Computed values

Crystal	Symmetry	Case	Method	d(Pt–Al) of the most stretched bond at tensile strain ε = 0% [angstrom]	d(Pt–Al) of the most stretched bond at tensile strain ε = 1% [angstrom]	d(Pt–Al) of the most stretched bond at tensile strain ε = 2.5% [angstrom]	d(Pt–Al) of the most stretched bond at tensile strain ε = 5% [angstrom]	d(Pt–Al) of the most stretched bond at tensile strain ε = 7.5% [angstrom]
PtAl₂ (platinum dialuminide)	#225	CaF2 prototype, tensile axis ∥ [111], constant hydrostatic P = 8 GPa, other σij relaxed, σ = ε = 0 under pressure alone	DFT (r2SCAN)	2.512	2.523	2.540	2.571	2.604